Simulation summary

lithium arsenide (P63/mmc, #194) was studied in GGA-PBEsol, where its Hill-averaged shear modulus G_H equals 31.62 GPa, its Young's modulus (Voigt–Reuss–Hill average) equals 73.26 GPa, its elastic tensor component C11 equals 91.11 GPa, its elastic tensor component C12 equals 18.34 GPa and its elastic tensor component C13 equals 2.16 GPa.

Within PBE+D3(BJ), AlSc2B3N6 (P-6, #174) is found to have a hole effective mass m_h* harmonically averaged over directions of 1.489 m0.